At the Stillinger-Weber (force field) level, ordered Cd0.5Zn0.5S (space group R3m) ((0001) plane strained biaxially by -1%) shows an energy relative to the unstrained cell of 2.160 meV/atom and a mean in-plane stress, positive in tension of -1.567 GPa.

According to PET-MAD-S 1.6 (machine-learned potential), AlGaMgO4 (space group R3m) (+2.4% biaxial strain in the (11-20) plane) has an energy relative to the unstrained cell of 9.053 meV/atom and a mean in-plane stress, positive in tension of 5.744 GPa.